First-principles data

regular Si-Si bond near the SiO2/Si0.75Ge0.25(001) interface with Si0.75Ge0.25 strained to Si, within Si0.75Ge0.25, 1.6 Å from interface no. 1 by HSE (remark: one site in one model; one charge is only metastable; this method missed its lab check) => defect transition level (+2/+1) above EV of Si0.75Ge0.25 -0.30 eV, defect transition level (+2/0) above EV of Si0.75Ge0.25 -0.71 eV, defect transition level (+1/0) above EV of Si0.75Ge0.25 -1.12 eV